PBE+D3(BJ) gives Sb substituting for Te in Mo2S2SeTe (P3m1) (1 in 4) an a of 3.232 angstrom, a lattice parameter c of 12.74 angstrom, a mean distance between the dopant and its 3 nearest neighbours of 2.789 angstrom and an atomic volume change ΔΩ/Ω$_{0}$ of -0.691 %.
GGA-PBE gives a (110)-oriented film of ruthenium monoaluminide (around 12 Å in thickness) a DOS within ~0.2 eV of E$_{F}$ of 0.888 states/eV per atom.
GGA-PBE gives Ag at the Mg position in rhombohedral ordered Mg$_{0.5}$Zn$_{0.5}$O (No. 166) (site fraction 1/7) a total spin moment m$_{s}$ of the cell of 1 Bohr magnetons and a highest spin magnetic moment among all atomic sites of 0.334 Bohr magnetons.
DFT-LDA gives an isolated sheet of 1T-platinum(IV) selenide (No. 164) (2 layers thick) a CBM depth below vacuum of 4.94 eV.
AM05 gives a (010) slab of monoclinic ordered HfTa$_{0.5}$Nb$_{0.5}$C$_{2}$ (No. 12) (6.4 Å thick) (remark: doubtful: it includes the strain energy of another functional's geometry) a surface energy per unit area of 3.69 J/m2.
PBEsol+D3(BJ) gives orthorhombic AgAuTe (No. 63) (remark: doubtful: it includes the strain energy of another functional's geometry) a formation energy per atom of 0.30 eV atom⁻¹.
r²SCAN gives a (0001) slab of β-trisilicon tetranitride (4.4 Å thick) an ionization energy of 6.03 eV.
r²SCAN predicts that a (100) slab of tetragonal indium metal (No. 139) (11.5 Å thick) has a DOS within ~0.2 eV of E$_{F}$ of 0.513 states/eV per atom.
GGA-PBE predicts that vanadium at the Hf position in orthorhombic hafnium disilicide (No. 70) (site fraction 1/12) has a substitutional energy of 0.61 eV.
vdW-DF-cx gives a (110) slab of tetragonal Li$_{4}$BaP$_{2}$ (No. 141) (6.6 Å thick) a CBM depth below vacuum of 1.77 eV.
HSE predicts that a (100) slab of orthorhombic Cs$_{2}$CuNbSe$_{4}$ (No. 70) (4.3 Å thick) has a calculated E$_{gap}$ of 0.00 eV.
MACE-MPA-0 (machine-learned potential) predicts that tetragonal HfZr$_{2}$N$_{3}$ (No. 139) has a formation energy per atom of -1.77 eV atom⁻¹.
GGA-PBEsol predicts that a (110) film of HgTe (about 12 Å thick, with Se for the outermost Te) has an average nearest-neighbour interatomic distance of 2.709 angstrom, a thickness t measured between outermost atomic centres of 9.156 angstrom and a substituent–host nearest-neighbor distance in the film of 2.635 angstrom.
GGA-PBE predicts that orthorhombic BaSrCuO$_{3}$ (No. 59) (remark: doubtful) has a highest spin magnetic moment among all atomic sites of 0.120 Bohr magnetons.
GGA-PBE predicts that a (110) slab of D03 Cu$_{3}$Al (6.2 Å thick) has a surface energy per unit area of 1.36 J/m2.
GGA-PBE predicts that tetragonal LiCuIn$_{4}$ (No. 97) (remark: without LO-TO splitting) has an ω$_{max}$(Γ) of 355 cm⁻¹.